We ran RPBE at r²SCAN's lattice on N_{O}-Na_{Zn} in zincite (ZnO) (charge +4, C1 symmetry, local vibrational mode: the highest of 5 found about its light atoms, mainly a stretch of O-N) (remark: its lab check passed, but had no case like this; further local modes may be missing) and found that its harmonic vibrational wavenumber is 1311 1/cm.